## reaction of TiH$_{2}$Cl$_{2}$ with H$_{2}$ to form TiH$_{3}$Cl and HCl in the gas phase
collision-limit rate theory on PBE0-D3(BJ)//ωB97X-D3(BJ) results
remark: the same calculation in ωB97M-V missed its lab check on rates; no saddle was found, and the real rate may be far lower
upper-bound log₁₀[k$_{∞}$(100 °C)/(cm³ molec⁻¹ s⁻¹)]: -35.9
upper-bound log₁₀[k$_{∞}$(200 °C)/(cm³ molec⁻¹ s⁻¹)]: -30.0
upper-bound log₁₀[k$_{∞}$(300 °C)/(cm³ molec⁻¹ s⁻¹)]: -26.2
upper-bound log₁₀[k$_{∞}$(400 °C)/(cm³ molec⁻¹ s⁻¹)]: -23.5

## CuI(g) + CH$_{3}$CH(CH$_{3}$)OH(g) → Cu(CH$_{3}$CH(CH$_{3}$)O)(g) + HI(g)
collision-limit rate theory on CCSD(T)//ωB97X-D3(BJ) results
remark: the same calculation in ωB97M-V missed its lab check on rates; no saddle was found, and the real rate may be far lower; the pair may be trapped as a complex
upper-bound log₁₀[k$_{∞}$(100 °C)/(cm³ molec⁻¹ s⁻¹)]: -32.0
upper-bound log₁₀[k$_{∞}$(200 °C)/(cm³ molec⁻¹ s⁻¹)]: -27.4
upper-bound log₁₀[k$_{∞}$(300 °C)/(cm³ molec⁻¹ s⁻¹)]: -24.4
upper-bound log₁₀[k$_{∞}$(400 °C)/(cm³ molec⁻¹ s⁻¹)]: -22.3

## the gas-phase ligand exchange NbHCl4 + AlH3 → NbH2Cl3 + AlH2Cl
collision theory for hard spheres 5 Å across results
remark: not checked against measurements; no saddle was found, and the real rate may be far lower
upper-bound log₁₀[k$_{∞}$(100 °C)/(cm³ molec⁻¹ s⁻¹)]: -9.4
upper-bound log₁₀[k$_{∞}$(200 °C)/(cm³ molec⁻¹ s⁻¹)]: -9.3
upper-bound log₁₀[k$_{∞}$(300 °C)/(cm³ molec⁻¹ s⁻¹)]: -9.3
upper-bound log₁₀[k$_{∞}$(400 °C)/(cm³ molec⁻¹ s⁻¹)]: -9.2

## gas-phase insertion Ni(tmeda)Cl2 + SiCl2 → Ni(SiCl3)(tmeda)Cl, tmeda: tetramethylethylenediamine
collision theory for hard spheres 5 Å across results
remark: not checked against measurements; no saddle was found, and the real rate may be far lower; may be far slower at low pressure
upper-bound log₁₀[k$_{∞}$(100 °C)/(cm³ molec⁻¹ s⁻¹)]: -9.6
upper-bound log₁₀[k$_{∞}$(200 °C)/(cm³ molec⁻¹ s⁻¹)]: -9.5
upper-bound log₁₀[k$_{∞}$(300 °C)/(cm³ molec⁻¹ s⁻¹)]: -9.5
upper-bound log₁₀[k$_{∞}$(400 °C)/(cm³ molec⁻¹ s⁻¹)]: -9.5